According to PBE+D3, a (10-10) film of GaN (about 14 Å thick) has an E_vac − E_CBM of 3.85 eV. According to SCAN, a sheet of CdCl2 in R-3m (2 layers) has an E_vac − E_CBM of 3.98 eV. According to SCAN, a freestanding sheet of aluminium phosphide has an E_vac − E_CBM of 2.78 eV. At the DFT (PBE) level, ordered In0.5Al0.5Sb (11-20) in P3m1 (6.8 Å thick) shows an E_vac − E_CBM of 4.41 eV. According to WC, alpha-quartz germanium oxide (0001) (9.6 Å thick) has an E_vac − E_CBM of 4.77 eV. At the r2SCAN+D3(BJ) level, a sheet of BiSb5Te9 in Cm (1 layer) shows an E_vac − E_CBM of 4.19 eV. At the r2SCAN meta-GGA level, a freestanding sheet of MoSeTe in P-3m1 (4 layers thick) shows an E_vac − E_CBM of 4.52 eV. At the DFT (PBEsol) level, a freestanding sheet of BiSb3Te4Se2 (remark: doubtful) shows an E_vac − E_CBM of 4.38 eV. According to revTPSS, the (001) face of karrooite (magnesium dititanate) (10.0 Å thick) has an E_vac − E_CBM of 3.61 eV. According to DFT (PBE), a freestanding sheet of boron nitride in P-6m2 (4 layers thick) (remark: doubtful) has an E_vac − E_CBM of 1.52 eV. Experiment gives BN (cubic, F-43m) an electron affinity of -0.3 eV. At the PBEsol+D3 level, zinc-blende magnesium selenide (110) (12.6 Å thick) shows an E_vac − E_CBM of 3.72 eV. At the PBE+D3(BJ) level, a sheet of MgAl2H8 in P-3m1 (1 layer) shows an E_vac − E_CBM of 3.14 eV. According to DFT (PBEsol), the (010) surface of In3Al2P3As2 in Cm (4.1 Å film) has an E_vac − E_CBM of 3.73 eV. At the revPBE level, 2H-gallium(III) phosphide (11-20) (5.8 Å thick) shows an E_vac − E_CBM of 4.38 eV. As measured, GaP (zincblende, F-43m) has an electron affinity of 3.8 eV (298 K). At the DFT (PBE) level, ordered AlP0.75As0.25 (11-20) in R3m (7.9 Å thick) shows an E_vac − E_CBM of 4.31 eV. At the r2SCAN+D3(BJ) level, a freestanding sheet of stannous oxide in Pmn2_1 (1L nanosheet) shows an E_vac − E_CBM of 2.76 eV. When SnO (P4/nmm) is measured, the electron affinity is 3.8 eV (printed film about 4 nm thick, UPS).